DFT results

formula	symmetry	case	method	surface energy [J/m²]
orthorhombic BaZnGeSe4 (010)	Ama2	Se termination above GeSe2 (out of ZnGeSe2), Zn (out of ZnGeSe2), Se and 2 Ba	r2SCAN+rVV10	0.61
Y2(SO4)3	R-3c	(01-12) surface, ending in O over SO2	r2SCAN	0.49
Ca4FeN4	Ibca	(001) surface, ending in N over 2 Ca	r2SCAN	1.11
MgB2S4O16	C2/c	(001) surface, ending in O over SO	r2SCAN	0.41